Computed values

AgAl6 (11-20) (R-3, rhombohedral), 3.8 Å film by LDA (remark: doubtful: it includes the strain energy of another functional's geometry) → surface energy 1.1 J/m^2
LaYAl6 (11-20) (P-6m2, hexagonal), 16.1 Å film by PBEsol → surface energy 1.3 J/m^2
MgPb (100) (Pmma, orthorhombic), 8.0 Å film by PBEsol → surface energy 0.5 J/m^2
InGa4Sb5 (11-20) (R3m, rhombohedral), 6.7 Å film by PBE → surface energy 0.4 J/m^2